DFT results

Crystal, Theory, Remark, Result, observed
Ta2GaC(0001)/xenon(111) contact, r²SCAN+rVV10 with HSE06 band edges, this method failed a lab check: a barrier's change between two metals on one substrate, electron barrier 3.53 eV; hole barrier 3.44 eV, -
YAg(100)/zirconium germanate (001) contact, r²SCAN+rVV10 with HSE06 band edges, this method failed a lab check: a barrier's change between two metals on one substrate, electron barrier 0.842 eV; hole barrier 4.98 eV, -
silicon(110) covered by vanadium disilicide, r²SCAN with HSE06 band edges, -, electron barrier 0.674 eV; hole barrier 0.445 eV, "VSi2 on Si: Schottky barrier for electrons 0.65 eV (n-type, highest reported value)"
NdHg(110)/sodium iodide (100) contact, r²SCAN+rVV10 with HSE06 band edges, this method failed a lab check: a barrier's change between two metals on one substrate; 4f levels left out, electron barrier 1.03 eV; hole barrier 3.44 eV, -
Pd16S7(110)/tin selenide (010) [Cmcm] contact, r²SCAN+rVV10 with HSE06 band edges, this method failed a lab check: a barrier's change between two metals on one substrate, electron barrier -0.00427 eV; hole barrier 0.494 eV, -
Fm-3m Al(110) on Cmce BaSiN2(010), r²SCAN+rVV10 with HSE06 band edges, this method failed a lab check: a barrier's change between two metals on one substrate, electron barrier 1.44 eV; hole barrier 2.70 eV, -
InGaP2(001) covered by hafnium monosilicide, r²SCAN with HSE06 band edges, this method failed a lab check: a barrier's change between two contacts on one III–V crystal; this method failed a lab check: a barrier's change between two nitrides or other such compounds on Si or Ge, electron barrier 0.901 eV; hole barrier 0.833 eV, -
Fm-3m Cu(111) on P-1 Te3SeO8(001), r²SCAN+rVV10 with HSE06 band edges, this method failed a lab check: a barrier's change between two metals on one substrate, electron barrier 1.02 eV; hole barrier 2.90 eV, -
ruthenium dioxide (110)/Ag2BaGeS4(001) contact, r²SCAN+rVV10 with HSE06 band edges, this method failed a lab check: a barrier's change between two metals on one substrate, electron barrier 1.29 eV; hole barrier 0.337 eV, -
Pm-3m RuAl(110) on I-42m Zr3GeO8(001), r²SCAN+rVV10 with HSE06 band edges, this method failed a lab check: a barrier's change between two metals on one substrate, electron barrier 1.90 eV; hole barrier 3.82 eV, -
nickel antimonide (10-11)/RbNdO2(10-14) contact, r²SCAN+rVV10 with HSE06 band edges, this method failed a lab check: a barrier's change between two metals on one substrate; 4f levels left out, electron barrier 2.11 eV; hole barrier 2.68 eV, -
"silver(110)/strontium fluoride (110) contact, fit 4", r²SCAN+rVV10 with HSE06 band edges, this method failed a lab check: a barrier's change between two metals on one substrate, electron barrier 3.46 eV; hole barrier 5.61 eV, -
Mo2GaC(0001)/SrZnF4(101) contact, r²SCAN+rVV10 with HSE06 band edges, this method failed a lab check: a barrier's change between two metals on one substrate, electron barrier 2.46 eV; hole barrier 5.20 eV, -
P63/mmc Mg(10-10) on Fm-3m NaH(100), r²SCAN+rVV10 with HSE06 band edges, this method failed a lab check: a barrier's change between two metals on one substrate, electron barrier 1.78 eV; hole barrier 3.12 eV, -
Ag(111) on WO3(−101) (monoclinic tungsten trioxide structure), r²SCAN+rVV10 with HSE06 band edges, -, electron barrier 0.0482 eV, -
1L tin disulfide in contact with molybdenum(100), r²SCAN+rVV10 with HSE06 band edges, "the sheet didn't stay whole; this method failed a lab check: a barrier's change between two contacts, against spectra", electron barrier 0.609 eV; hole barrier 1.85 eV, -